| Compound | System | Theory | Remark | ¹¹⁵In Fermi contact hyperfine coupling [MHz] | ¹¹⁵In hyperfine interaction along the principal axis of weakest coupling [MHz] | Principal ¹¹⁵In hyperfine coupling constant of intermediate magnitude [MHz] | ¹¹⁵In hyperfine coupling tensor principal component (largest in magnitude) [MHz] |
|---|---|---|---|---|---|---|---|
| low-density amorphous structure of InGaZnO<sub>4</sub> at 5.24 grams per cubic centimetre | In atom (neighbours O at 2.05, 2.09 and 2.14 Å; nearest metal Zn at 3.03 Å; 3.3 Å from the defect) with the most spin in its sphere at an O vacancy holding one H (charge 0; as H on metal; the missing O was bonded to 2 In and 2 Zn; nearest metals Zn at 1.8 Å, Zn at 2.0 Å, Ga at 3.3 Å, In at 3.3 Å and In at 3.4 Å) | HSE06 on r2SCAN geometries | not checked against measurements; a learned potential made the glass; it may ionize in a larger cell; this method's Ga and In couplings were 30 to 70% too small in two measured radicals; the isotropic part lacks core polarization; this form is never the stable one in HSE06 | 5640 | 5560 | 5566 | 5793 |
| amorphous In-Ga-Zn-O (In:Ga:Zn = 2:3:1) | In atom (neighbours O at 2.10, 2.11, 2.14, 2.16, 2.31 and 2.37 Å; nearest metal In at 2.99 Å; 4.02 Å from the defect) at an O vacancy with one H 3.3 Å away (charge 0; as H on metal; the missing O was bonded to 2 In, 1 Ga and 1 Zn; the metals nearest to the vacant site are In at 1.9 Å, In at 2.0 Å, In at 2.6 Å, In at 2.8 Å and Ga at 3.4 Å) | r²SCAN | not checked against measurements; a learned potential made the glass; this method's Ga and In couplings were 30 to 70% too small in two measured radicals; the isotropic part lacks core polarization; this form is never the stable one in HSE06 | 72.4 | 71.6 | 72.0 | 73.6 |